Simulation summary

Ba2ZnH6 (I4/mmm); PBEsol; volume per atom 13.1 Å3/atom
Ta2NbWRu4 (P4mm), pressure: 8 GPa; PBEsol; volume per atom 14.9 Å3/atom